Formula, Symmetry, System, Method, E_form [eV atom⁻¹]
Ni2Sc2O7, Fd-3m, -, r2SCAN+U, -2.21
(V0.625In0.375)2O3, "C2/c, no. 15", substitutionally disordered alloy, r2SCAN+U, -2.24
ZrTeS, "P-3m1, no. 164", substitutionally disordered alloy, r2SCAN+rVV10, -1.41
BiCrS2, "P2_1/m, no. 11", -, r2SCAN+rVV10, -0.77
AgCuNi2F8, "Cmmm, no. 65", -, DFT (r2SCAN), -1.89
SiGe (Ge content 62.7%), "Fd-3m, no. 227", substitutionally disordered alloy, DFT (r2SCAN), 0.01
(Ag0.7335Cu0.2665)2ZnSnS4, "I-42m, no. 121", substitutionally disordered alloy, DFT (r2SCAN), -0.49
Sn(S0.936O0.064)2, "P-3m1, no. 164", substitutionally disordered alloy, r2SCAN+rVV10, -0.58
Ru0.5Fe0.5Si, "Pm-3m, no. 221", substitutionally disordered alloy, DFT (r2SCAN), -0.41
LuV0.25Mn0.75O3, "Pnma, no. 62", substitutionally disordered alloy, r2SCAN+U, -3.06
Ba3SnP3, "P2_1/c, no. 14", -, r2SCAN+rVV10, -1.12
Ti3NbO8, "P2/m, no. 10", -, r2SCAN+U, -3.19
Ge0.938Cu0.062Se, Pnma, random alloy, r2SCAN+rVV10, -0.19
Ti0.75Fe0.25B, "Pnma, no. 62", substitutionally disordered alloy, DFT (r2SCAN), -0.71
NiAlTe, "R3m, no. 160", -, r2SCAN+rVV10, -0.49
MgCdZn2Te4, "I-42m, no. 121", -, r2SCAN+rVV10, -0.64
Sc0.875Y0.125AlO3, "Pnma, no. 62", substitutionally disordered alloy, DFT (r2SCAN), -3.57
ordered Cd0.5Zn0.5Se, "I-42d, no. 122", -, r2SCAN+rVV10, -0.77
La2Mo2O9, "P1, no. 1", -, DFT (r2SCAN), -2.88
Pd2Si0.762As0.238, "P-62m, no. 189", substitutionally disordered alloy, DFT (r2SCAN), -0.61
BaTi2As2O, P4/mmm, -, DFT (r2SCAN), -1.82
Ba6InN, "C2/m, no. 12", -, r2SCAN+rVV10, -0.37
Ca2FePtO6, P21/c, -, DFT (r2SCAN), -1.99
Zr9Mo4Ni, P63/mmc, -, DFT (r2SCAN), -0.13